Simulation summary

Ca₃S₃SrTe (#38) by vdW-DF-cx => ΔH_mix relative to SrCa₃S₄ (Cmmm) and SrCa₃Te₄ (Cmmm) 61.78 meV per atom